First-principles data

formula  symmetry  case  experiment  theory  remark  result
Zr₂AuAg  P4mm, no. 99  (110)-oriented surface, 4.9-Å-thick slab  -  DFT-HSE06  doubtful: it includes the strain energy of another functional's geometry  surface formation energy 1.56 J m-2
ordered AlP₀.₆₂₅As₀.₃₇₅  Pm, no. 6  -  -  DFT-PBEsol  -  formation energy from the elements -0.52 eV/atom
TaTi3Nb10Pd2  Pmmm  -  -  DFT-r2SCAN  -  electronic density of states near the Fermi level (within about 0.4 eV) 1.321 states/eV per atom; alloy formation enthalpy from the I4/mmm parent compounds Ta₂Nb₅Pd and Ti₂Nb₅Pd 1.847 meV/atom
BaCuSeF  P4/nmm, no. 129  point defect Cl_F, on 1 of 8 sublattice sites  BaCuSeF (P4/nmm): band gap = 3.0 eV (298 K, bulk sample, undoped)  DFT (LDA)  -  calculated width of the largest electronic gap close to EF 1.253 eV; calculated electronic gap between occupied and empty levels 1.253 eV
ordered In₀.₇₅Ga₁.₂₅NAs  P3m1, no. 156  point defect Zn_Ga (site 2 of 5), 6.67% Zn doping  -  DFT-r2SCAN  -  a 3.685 Å; c lattice constant 24.92 Å; mean dopant-site bond length (CN = 3) 2.376 Å; relative change in volume per atom -0.438 %
W5Mo  P4/mmm  -  -  DFT-HSE06  doubtful: it includes the strain energy of another functional's geometry  formation energy from the elements 0.00 eV/atom
BeCdHg6Se8  P-42m  neutral Se vacancy (next to 1 Cd and 3 Hg), 32-atom cell  -  DFT-PBEsol  -  calculated width of the largest electronic gap close to EF 0.342 eV; calculated electronic gap between occupied and empty levels 0.342 eV
TaMoReSe₆  -  point defect As_Se (next to 1 Mo and 2 Re) in a sheet, on 1 of 18 sublattice sites  -  r2SCAN+D3(BJ)  doubtful  E_vac − E_CBM 5.19 eV